According to r2SCAN on r2SCAN+rVV10 geometries, an N atom (bonded to 2 C and Ta; one of 4 alike) of intact adsorbed Ta(NMe2)5 on clean GaAs(110) (adsorbate coverage of 0.74 per nm²) has an initial-state Bader charge of N (no core hole) of -1.23 e, an atoms-in-molecules (AIM) charge on N with the core vacancy present and its charge counted of -1.18 e, an increase in the adsorbate's Bader electron population with the core hole (an overestimate of the charge transfer) of 0.17 and a range of initial-state N 1s core-level shifts among like atoms (max − min) of 0.48 eV.